Simulation summary

Compound; System; Functional; Remark; Result
near-interface N_O in an a-Al2O3/a-InGaZn4O7 stack; z = 2.2 Å into amorphous InGaZn4O7, with z = 0 at interface 1; DFT (r2SCAN); "one site in one model; a metastable level in HSE06; the glass itself may hold the carrier; includes a wider rearrangement of the stack; the same calculation in HSE06 missed its lab check"; "transition level above valence band of amorphous InGaZn4O7 (+4/+3) 0.51 eV; transition level above valence band of amorphous InGaZn4O7 (+3/+2) 0.36 eV; transition level above valence band of amorphous InGaZn4O7 (+2/+1) 0.63 eV"
W on Zn's site near the interface of amorphous HfO2 on amorphous InGaZn4O7; 0.3 Å into the amorphous HfO2 from interface 1; HISS; "one site in one model; one charge is only metastable; includes a wider rearrangement of the stack; the same calculation in HSE06 missed its lab check"; transition level above valence band of amorphous InGaZn4O7 (+3/+2) 4.07 eV